First-principles data

Within r2SCAN on r2SCAN+rVV10 geometries, a surface Mo atom (bonded to O and 10 Mo, and to O of the adsorbate; 1.1 Å below the adsorbate-free surface's top heavy atom; one of 2 alike) beside intact adsorbed Si(OEt)4 on Mo(110)-(2×1) with 0.5 ML of O in threefold hollow sites (coverage 0.89 × 10¹⁴ cm⁻²) (remark: at best metastable, as a reacted form is lower) is found to have a Bader effective charge of molybdenum in the ground state of 0.47 e and a Mo Bader charge (core-hole state, incl. hole charge) of 0.04 e.